Simulation summary

1. P at the (10-11)[1-210] symmetric tilt grain boundary in hcp Ru, most stable interstitial site, one solute atom per 0.66 nm²: r²SCAN (remark: this method missed its lab check) segregation energy from substitutional solution in bulk ruthenium (negative when the solute is bound) 0.84 eV